Calculated properties

MoOCl<sub>4</sub>* → MoOCl<sub>3</sub>* + Cl* on Mo(110) already carrying 7.1 × 10¹⁴ CH<sub>3</sub>/cm², 1.12 nm² cell / rev-vdW-DF2 (remark: the barrier may be too high, as the path starts above the reactants' lowest state; the layer rearranges into a higher form than its reference, and a lower one may exist) / molybdenum-chlorine distance in the activated complex (bond being broken) 2.87 Å / imaginary frequency of the transition state (magnitude, rigid slab) 73 1/cm / transition-state net Bader charge of the adsorbate -2.23 e / ΔE<sub>ZPE</sub>‡ for the forward reaction -0.01 eV